Simulation summary

Q: What does r²SCAN give for Re migration by the vacancy mechanism in NbC (Fm-3m) (on Nb's site, paired with a vacancy of Nb) (remark: not checked against measurements)?
A: The solute-vacancy binding energy (positive if they attract) is 0.26 eV.

Q: What does PBEsol on r²SCAN geometries give for vacancy-mediated migration of antimony in tetragonal IrO$_{2}$ (P4$_{2}$/mnm) (on Ir's site, paired with a vacancy of Ir) (remark: not checked against measurements; a structure wasn't relaxed in its final electronic state)?
A: The solute-vacancy binding energy (positive if they attract) is 0.37 eV.

Q: What does RPBE on r²SCAN geometries give for vacancy-mediated migration of yttrium in orthorhombic RhSi (Pnma) (on Rh's site, paired with a vacancy of Rh, axes b < a < c) (remark: not checked against measurements; may not be converged with the cell's size; the host rearranges differently round the pair and the lone vacancy)?
A: The solute-vacancy binding energy (positive if they attract) is 1.38 eV.

Task: estimate the PBEsol on r²SCAN geometries result for vacancy-mediated migration of zirconium in cubic IrAl (Pm$\bar{3}$m) (on Al's site, paired with a vacancy of Al) (remark: not checked against measurements).
Answer: solute-vacancy binding energy (positive if they attract) 0.15 eV

Q: What does r²SCAN give for Fe migration by the vacancy mechanism in Ti2AlC (P63/mmc) (on Al's site, paired with a vacancy of Al) (remark: not checked against measurements)?
A: The solute-vacancy binding energy (positive if they attract) is 0.10 eV.

Task: estimate the RPBE on r²SCAN geometries result for vacancy-mediated migration of copper in cubic Mo$_{3}$Al (Pm$\bar{3}$n) (on Mo's site, paired with a vacancy of Mo) (remark: not checked against measurements).
Answer: solute-vacancy binding energy (positive if they attract) 0.73 eV

Task: estimate the r²SCAN result for vacancy-mediated migration of germanium in tetragonal Ru$_{2}$Al$_{3}$ (I4/mmm) (on Al's site, paired with a vacancy of Al) (remark: not checked against measurements).
Answer: solute-vacancy binding energy (positive if they attract) 0.20 eV

Task: estimate the r²SCAN result for vacancy-mediated migration of iridium in cubic Ni$_{3}$Si (Pm$\bar{3}$m) (on Ni's site, paired with a vacancy of Ni) (remark: not checked against measurements).
Answer: solute-vacancy binding energy (positive if they attract) 0.18 eV

Task: estimate the optB86b-vdW on r²SCAN geometries result for vacancy-mediated migration of tin in trigonal V$_{2}$N (P$\bar{3}$1m) (on V's site, paired with a vacancy of V) (remark: not checked against measurements; the host rearranges differently round the pair and the lone vacancy).
Answer: solute-vacancy binding energy (positive if they attract) 1.47 eV

Q: What does r²SCAN give for vacancy-mediated migration of indium in trigonal Nb$_{2}$N (P$\bar{3}$1m) (on Nb's site, paired with a vacancy of Nb) (remark: not checked against measurements)?
A: The solute-vacancy binding energy (positive if they attract) is 0.35 eV.

Q: What does optB86b-vdW on r²SCAN geometries give for vacancy-mediated migration of palladium in cubic HfN (Fm$\bar{3}$m) (on Hf's site, paired with a vacancy of Hf) (remark: not checked against measurements)?
A: The solute-vacancy binding energy (positive if they attract) is 0.10 eV.

Q: What does optB86b-vdW on r²SCAN geometries give for Li migration by the vacancy mechanism in TiC (Fm-3m) (on Ti's site, paired with a vacancy of Ti) (remark: not checked against measurements)?
A: The solute-vacancy binding energy (positive if they attract) is 1.89 eV.